First-principles data

Formula & Space group & System & Method & Remark & Result \\
\hline
α-cristobalite SiO$_{2}$(101) surface with 4.9 OCH$_{3}$ groups per nm² & - & reaction OMe* + BuSH → SBu* + MeOH (BuSH = butanethiol), surface cell area 1.63 nm², p = 10 Pa & transition-state theory on ωB97M-V//r2SCAN+rVV10 & not checked against measurements & Arrhenius desorption energy E$_{des}$ of the gaseous product, T = 250 °C 0.31 eV; log10 of the rate coefficient for desorption of the gaseous product in s⁻¹ at 250 °C 12.6 \\
hexagonal BaZnPb & P6$_{3}$/mmc & cell and coordinates from the r²SCAN meta-GGA & DFT (r2SCAN) & - & Fermi velocity averaged over the Fermi surface 4.49 ×10⁵ m/s \\
a rearranged form of bare β-Ga2O3(010), after adsorbing 15.3 HCl per nm² & - & 1.37 nm² cell & r2SCAN+rVV10 & a rebuilt layer, which a real surface needn't reach & q_O from Bader analysis before modification, averaged over surface O that will bond to 1 added H -1.28 e; mean Bader charge of surface O bonded to 1 added H, after modification -1.28 e; mean O–Ga back-bond length before modification, for back bonds that stay intact, surface O bonded to 1 of the added H 1.911 Å; ⟨d(O–Ga)⟩ of the intact back bonds after modification for surface O bonded to 1 of the added H atoms 1.935 Å \\
RuAl & Pm-3m & (4 4 -1) surface, unreconstructed, vicinal to (110), lowest-energy edge termination in PBEsol at midway chemical potentials, whose least coordinated atom is Al with 7 neighbours, with 0.5 more Al atoms per period than the crystal and its terraces would have & LDA on rescaled PBEsol geometries & not checked against measurements & surface formation energy (chemical potentials midway between the pure elements' limits) 2.63 J m⁻² \\
ionizing electron–Nb(SiH$_{3}$)Cl$_{4}$ collision producing NbCl$_{4}$ + SiH$_{3}$⁺ + 2e in the gas phase & - & - & r2SCAN-D4//ωB97X-D3(BJ) & not checked against measurements & 0 K thermochemical limit for the reaction 9.71 eV \\
InGaZnO$_{4}$ in a low-density amorphous state at 4.75 g/cm³ & - & Ga atom (neighbours O at 1.82, 1.84 and 1.88 Å; H at 1.73 Å; nearest metal Zn at 2.96 Å; 1.7 Å from the defect) at an O vacancy holding one H (charge +1; as H on metal; the missing O was bonded to 2 Ga and 1 Zn; nearest metals Ga at 1.7 Å, Ga at 1.9 Å, Zn at 2.3 Å, Ga at 3.6 Å and In at 3.8 Å) & HSE06 ΔSCF on r2SCAN geometries & not checked against measurements; a learned potential made the glass; without the cell's charged background, about 0.2 eV higher per unit of positive charge & Ga 2p XPS binding energy shift vs. the mean over Ga atoms in the defect-free film 0.61 eV \\
one Y atom on free-standing monolayer h-BN with a six-atom hole (one ring) whose 6 rim atoms each carry one H & - & - & RPBE on r2SCAN+rVV10 geometries & the same calculation in r2SCAN+rVV10 missed its lab check & binding energy at the most stable site, relative to the free atom (positive = bound) 0.36 eV; ΔE$_{TS}$ for atom permeation, referenced to the gas-phase atom 0.25 eV; energy at the most stable site relative to an adatom on the pristine sheet -0.41 eV; transition-state energy for passing through the sheet, relative to an adatom on the pristine sheet 0.20 eV \\
polar o-phase (Pca21) HfO$_{2}$ (001) film with 6 layers of metal ions and vacuum on both sides & - & polar axis [001], 1 H$_{2}$O added to each side of the 26 Å² surface cell, positive and negative refer to the as-cut polarization & r2SCAN+rVV10 & this method missed its lab check; the film left that phase as it relaxed, and what it became depends on the search; rough, as the bare film leaves this phase & adsorption energy per H$_{2}$O relative to the bare film (negative if favorable) -1.497 eV \\
interstitial Cl in amorphous In-Ga-Zn oxide (In:Ga:Zn = 10:1:1) & - & at a site where it rests at charge -1 as a chloride ion, with Cl bonded to Ga at 2.30 Å, In at 2.79 Å, In at 2.90 Å, In at 2.93 Å, Fermi level at the conduction band minimum, against ½Cl2 & HISS & a learned potential made the glass; not checked against measurements; one site in one model; includes a lasting rearrangement of the glass & ΔE$_{f}$ (charge -1) -0.96 eV \\
the reaction Ru(tmm)(CO)3* + O* → Ru(CH2C(CH)CH2)(CO)3* + OH* on Ru(0001) & - & tmm: trimethylenemethane & optB88-vdW//rev-vdW-DF2 & this method puts whole depositions too far uphill; a ligand is bound by another atom than usual & reaction energy relative to isolated adsorbed species, without coadsorbate interactions -0.06 eV \\
wet-etch reaction in which HF in water breaks the Si-Si bond of silicon modeled as a SiH$_{2}$(OH)-SiH$_{2}$OH cluster & - & 3 extra explicit H2O, [etchant] = 1 M, associative pathway & r2SCAN-D4/SMD//B3LYP-D4 & this method missed its lab check & Gibbs free energy of the reactant complex relative to the separated reactants at 25 °C 6.1 kJ/mol; first transition-state free energy referenced to the reactants at infinite separation (silicon–fluorine bond formation, 25 °C) 44.8 kJ/mol; Gibbs free energy of the first intermediate (adduct) relative to the separated reactants at 25 °C 38.7 kJ/mol; ΔG‡ of TS2 (Si–Si scission, 25 °C) measured from the separated reactants 74.7 kJ/mol; free energy of intermediate 2, with the bond cleaved and a new group on the centre, relative to the isolated reactants at 25 °C 54.5 kJ/mol; free energy of the third transition state (4 hydrogen transfers) relative to the isolated reactants at 25 °C 55.1 kJ/mol \\
gaseous MoMe3 & - & name: trimethylmolybdenum & ωB97M-V//ωB97X-D3(BJ) & not checked against measurements; a ground state's spin is unsure & EA_ad 0.36 eV; anion vertical electron detachment energy (VEDE) 1.23 eV \\
gas-phase dissociative ionization e⁻ + AuCl(PMe3) → Au(PMe3) + Cl⁺ + 2 e⁻ & - & - & ωB97M-V//ωB97X-D3(BJ) & not checked against measurements & 0 K thermochemical limit for the reaction 17.70 eV \\
amorphous indium gallium zinc oxide with an atomic ratio of In:Ga:Zn = 1:1:2 & - & O atom (bonded to 1 In, 1 Ga and 2 Zn; 3.98 Å from the defect) at interstitial H (charge +1; as a hydroxyl; nearest metals Zn at 2.4 Å, Zn at 2.6 Å, Zn at 2.9 Å, In at 2.9 Å and In at 3.4 Å) & DFT (r2SCAN) & such values missed their lab check; a learned potential made the glass; the sign means little, as η is near 1 & oxygen-17 quadrupolar coupling C_Q 3.59 MHz; quadrupolar asymmetry parameter η$_{Q}$ 0.96 \\
loss of H⁻ from SiH$_{2}$BrI on gas-phase electron attachment to leave neutral SiHBrI & - & - & PBE0-D3(BJ)//ωB97X-D3(BJ) & not checked against measurements & 0 K thermochemical limit for the reaction 2.94 eV \\
cubic Cu & Fm$\bar{3}$m & Mo_Cu-O_i pair, 1.90 Å pair in a 108-site cell, 3 host atoms common to both first shells, O–Cu coordination number 3 & PBEsol on rescaled r2SCAN geometries & not checked against measurements & pair binding energy (positive when binding is favorable) 0.466 eV \\
otherwise clean Si(001)-2×1, strained by −3.0% in its plane & - & reaction SiH2Cl* → SiHCl* + H* (decomposition of an adsorbed fragment; the group's H moves to a surface Si atom that is two bonds from its site, and its Si atom bonds to a surface Si atom that is two bonds from its site) at the two atoms of one dimer (Si-SiH2Cl and Si-Cl), 2.22 nm² cell & r2SCAN+rVV10 & a state with two lone dangling bonds may have a lower, spin-polarized form & r(H-Si), bond formed, in the product geometry 1.49 Å; bond distance of the new Si-Si bond in the product state 2.38 Å \\
TiO$_{2}$ rutile with mixed substitutional and interstitial Sc doping (3 Ti-site Sc and 1 Sc_i per 16 f.u.) & - & lowest-energy arrangement identified, zero stress, space group P1, ideal rutile cell setting with a ≤ b & DFT (LDA) & not checked against measurements; the rutile cell can't hold a distortion that may lower it & length of lattice vector a 4.643 Å; lattice parameter b 4.754 Å; cell parameter along the c axis 2.948 Å; V/f.u. 32.51 Å3; maximum lattice angle deviation from 90° 2.4 deg \\
CHNH$_{2}$* dissociation into NH$_{2}$* and CH* on the Co/Si-terminated CoSi(100) surface & - & - & rev-vdW-DF2 & not checked against measurements & reaction energy relative to isolated adsorbed species, without coadsorbate interactions -0.39 eV \\
zinc-blende GeSi & - & Fe replacing Si (Fe$_{\mathrm{Si}}$) & hybrid DFT (HSE06) & a further charge may be stable; a charge may not be stable; this method missed its lab check & lowest stable defect charge state -2 e \\
4H-SiC & - & Co replacing Si (Co$_{\mathrm{Si}}$), 4H, q = -1, S = 2, Si(h) site, approx. Cs symmetry & r2SCAN on HSE06 geometries & the ground state is unsure & net spin magnetization summed over all C sites 1.08 electrons; net spin magnetization summed over all Co sites 2.66 electrons; net spin magnetization summed over all Si sites 0.26 electrons \\
beta-Si$_{3}$N$_{4}$ & - & H interstitial defect (H$_{\mathrm{i}}$), charge 0, spin 1/2, about C3h symmetry, nucleus: Si with 4 N at 1.73 to 1.74 Å, 3.06 Å from the atom with the most spin, mean of 6 alike & DD-PBE0 on HSE06 geometries & this charge is never the stable one; the isotropic part lacks core polarization & A$_{iso}$(²⁹Si) -0.24 MHz; anisotropic HF interaction constant b for ²⁹Si (defined by A∥ = a + 2b) -0.61 MHz \\
reaction W(N(CH3)2)2* + O* → W(CH3NCH2)(N(CH3)2)* + OH* on W(110) & - & - & rev-vdW-DF2 & this method missed its lab check & activation barrier with respect to the separately adsorbed reactants 1.80 eV \\
AlN(10$\bar{1}$0) passivated with one NH$_{2}$ group per top-layer Al and one H atom per top-layer N & - & reaction N-AlMe2* + H → N-AlMe(CH2)* + H2 (hydrogen abstraction by a radical; following N-H* + AlMe3 → N-AlMe2* + CH4; the grafted Al is bonded to one N and one NH2 of the surface), simulation cell of area 0.93 nm² & r2SCAN+rVV10 & not checked against measurements & reaction energy from separated reactants to separated products -0.36 eV; energy of reaction with all products still adsorbed, relative to the isolated reactants -0.40 eV; desorption energy of the gas-phase product 0.04 eV \\
the reaction RhCp(CO)2(g) + 19/4 H2O2(g) → Rh(s) + 3/4 CpH(g) + 13/4 CO2(g) + 5 H2O(g) & - & - & rev-vdW-DF2 & this method missed its lab check, putting depositions too far uphill & electronic energy of reaction -15.55 eV; reaction free energy at 200 °C with each gas at 1 bar -17.54 eV; reaction free energy at 300 °C with each gas at 1 bar -17.93 eV; reaction free energy at 400 °C with each gas at 1 bar -18.31 eV \\
gaseous SeH(NMe2)⁻ & - & doublet, in loosely held pieces, anion of: (dimethylamido)hydridoselenium & ωB97X-D3(BJ) & - & E$_{ZPE}$ 2.306 eV \\
α-Ta$_{2}$C & - & - & rev-vdW-DF2 & not checked against measurements & enthalpy of formation at 298 K (harmonic approximation) -0.657 eV per atom \\
TiN/o-Hf$_{0.5}$Zr$_{0.5}$O$_{2}$/TiN stack in short circuit ((001)-oriented Pca2_1 film, Ti-terminated (111) electrodes) & - & 8-cation-layer single-domain film, chemically ordered alloy, rock-salt TiN electrodes strained to match it, abrupt interfaces, polarization relative to cubic fluorite, N-enriched top interface (1/2 atom added per outermost cation), polarized toward the bottom electrode & TASK on r2SCAN+rVV10 geometries & not checked against measurements; the film became distorted at an interface & out-of-plane electric field E$_{z}$ inside the film (negative if antiparallel to P) -4.2 MV/cm \\
CHF$_{3}$ on an a-Al$_{2}$O$_{3}$ surface with an OH density of 7.2 nm⁻² & - & non-dissociative adsorption, θ = 0.90 nm⁻² & r2SCAN+rVV10 & not checked against measurements; one small patch, and a learned potential made the glass; the surface is metastable, as it has a lower form & adsorption energy (negative if bound) -0.52 eV \\
H adsorbed on clean diamond C(100)-2×1 with unbuckled dimers, 15.8 atoms/nm² & - & removal of one surface atom as CH2(g), cell area 1.01 nm² & r2SCAN+rVV10 & not checked against measurements; an upper bound; r2SCAN+rVV10's magnetism here may be an artefact & ΔE$_{removal}$ at the most favorable site found, with any ligands drawn from the surface 9.88 eV \\
wurtzite ZnO alloyed with Li and Sc at 8.33% and 8.33% of the cation sites, respectively & - & zero stress, one Zn$_{40}$Li$_{4}$Sc$_{4}$O$_{48}$ special quasirandom structure (SQS) & DFT (LDA) & the same calculation in r2SCAN+rVV10 missed its lab check & in-plane optical dielectric constant (perpendicular to c) 4.55; ε$_{∞}$,∥ 4.62 \\
an isolated pair of neutral Kr and Rb atoms & - & lowest electronic state found, relative to the separate atoms & scalar-relativistic CCSD(T) & not checked against measurements & two-body interaction energy at 0.7 Å separation 677.8 eV; two-body interaction energy at 0.8 Å separation 426.6 eV; two-body interaction energy at 0.9 Å separation 284.3 eV; two-body interaction energy at 1 Å separation 195.1 eV; two-body interaction energy at 1.1 Å separation 136.0 eV; two-body interaction energy at 1.2 Å separation 96.53 eV \\